1. lanthanum osmium germanide LaOsGe3 (space group I4mm), (100)-oriented surface, 17.7 Å thick layer: rMS-RPBEl electronic DOS in a window of about ±0.2 eV centered on the Fermi energy 0.408 states/eV per atom
2. intermetallic MnFeAl4 (space group P4/mmm), (101)-oriented surface, 5.6 Å thick layer: r²SCAN electronic DOS in a window of about ±0.2 eV centered on the Fermi energy 0.612 states/eV per atom, DOS spin polarization near EF -32.10 %, max. atomic spin moment ms 3.283 Bohr magnetons
3. lithium vanadium fluoride LiVF4 (space group Cmmm): WC electronic DOS in a window of about ±0.2 eV centered on the Fermi energy 0.681 states/eV per atom, DOS spin polarization near EF 100 %, G_Hill 34.85 GPa, isotropic Young's modulus in the Voigt–Reuss–Hill (VRH) scheme 88.31 GPa, max. atomic spin moment ms 1.860 Bohr magnetons, Voigt-Reuss-Hill Poisson ratio ν_VRH 0.267
4. intermetallic Au2Sn3 (space group R-3c), (10-10)-oriented surface, 8.4 Å thick layer: HSE (remark: doubtful) electronic DOS in a window of about ±0.2 eV centered on the Fermi energy 0.313 states/eV per atom
5. intermetallic Ba3Ca (space group P4/mmm), (110)-oriented surface, 13.5 Å thick layer: r2SCAN+SOC electronic DOS in a window of about ±0.2 eV centered on the Fermi energy 1.512 states/eV per atom
6. titanium monotelluride (space group Pnma), (100)-oriented surface, 10.1 Å thick layer: GGA-PBEsol electronic DOS in a window of about ±0.2 eV centered on the Fermi energy 1.083 states/eV per atom
7. zirconium tungsten silicide ZrWSi, (001)-oriented film, with a thickness of about 8 Å, orientation given in the ordered crystal's own axes: DFT-LDA electronic DOS in a window of about ±0.2 eV centered on the Fermi energy 0.683 states/eV per atom
8. Sc3Pt3CuGe2 (space group P-62m), (10-10) surface, 22.7 Å film: WC electronic DOS in a window of about ±0.2 eV centered on the Fermi energy 0.585 states/eV per atom
9. intermetallic Ni2Ga2Al, (11-20)-oriented film, approximately 8 Å thick, indexed in the ordered unit cell, with Sn on the outermost Al sites: GGA-PBEsol electronic DOS in a window of about ±0.2 eV centered on the Fermi energy 0.420 states/eV per atom
10. LaRhSiN (space group P4/nmm), (100) surface, 4.0 Å film: r2SCAN+SOC electronic DOS in a window of about ±0.2 eV centered on the Fermi energy 0.427 states/eV per atom
11. rubidium superoxide, (100)-oriented film, ≈10 Å thick, Rb → Cs substitution at the outermost Rb sites: GGA-PBEsol electronic DOS in a window of about ±0.2 eV centered on the Fermi energy 1.915 states/eV per atom
12. ruthenium copper oxide Ru2CuO6 (space group P4_2/mnm), (100)-oriented surface, 9.0 Å thick layer: vdW-DF electronic DOS in a window of about ±0.2 eV centered on the Fermi energy 0.590 states/eV per atom
13. intermetallic ZrNb2Mo2 (space group Cmcm), (001)-oriented surface, 4.7 Å thick layer: DFT-LDA electronic DOS in a window of about ±0.2 eV centered on the Fermi energy 1.238 states/eV per atom
14. tungsten titanium oxide WTi3O8 (space group Immm), (010)-oriented surface, 9.8 Å thick layer: r²SCAN electronic DOS in a window of about ±0.2 eV centered on the Fermi energy 0.219 states/eV per atom, DOS spin polarization near EF 73.91 %, max. atomic spin moment ms 0.579 Bohr magnetons
15. titanium vanadium arsenide TiVAs (space group P4/nmm), (100)-oriented surface, 5.3 Å thick layer: GGA-PBEsol electronic DOS in a window of about ±0.2 eV centered on the Fermi energy 1.014 states/eV per atom
16. intermetallic NiAuSn4 (space group P4/mmm), (101)-oriented surface, 7.4 Å thick layer: HSE electronic DOS in a window of about ±0.2 eV centered on the Fermi energy 0.331 states/eV per atom
17. tin germanide SnGe (space group P6_3mc): r²SCAN electronic DOS in a window of about ±0.2 eV centered on the Fermi energy 0.019 states/eV per atom
18. intermetallic NbW2Mo4 (space group Fmmm): BEEF-vdW electronic DOS in a window of about ±0.2 eV centered on the Fermi energy 0.487 states/eV per atom
19. Cu3Au-type Cu3Pt: AM05 (remark: doubtful) electronic DOS in a window of about ±0.2 eV centered on the Fermi energy 0.458 states/eV per atom
20. intermetallic Sc4Rh2CuZn (space group R-3m), (10-10)-oriented surface, 6.6 Å thick layer: r2SCAN+rVV10 electronic DOS in a window of about ±0.2 eV centered on the Fermi energy 0.732 states/eV per atom
21. hafnium cobalt boride HfCo2B2 (space group I4/mmm): GGA-PBEsol electronic DOS in a window of about ±0.2 eV centered on the Fermi energy 0.387 states/eV per atom, G_Hill 179.1 GPa, isotropic Young's modulus in the Voigt–Reuss–Hill (VRH) scheme 439.2 GPa, elastic stiffness c11 454.4 GPa, elastic stiffness c12 188.2 GPa, elastic stiffness c13 171.0 GPa
22. yttrium telluride YTe2 (space group P4/nmm), (100)-oriented surface, 19.7 Å thick layer: HSE12s (remark: doubtful) electronic DOS in a window of about ±0.2 eV centered on the Fermi energy 0.207 states/eV per atom
23. strontium ruthenium iridium silicide SrRuIrSi2 (space group I-4m2), (100)-oriented surface, 6.2 Å thick layer: HSE electronic DOS in a window of about ±0.2 eV centered on the Fermi energy 0.296 states/eV per atom
24. HfTiSi (space group P4/nmm), (001) surface, 14.5 Å film: HSEsol+SOC electronic DOS in a window of about ±0.2 eV centered on the Fermi energy 0.494 states/eV per atom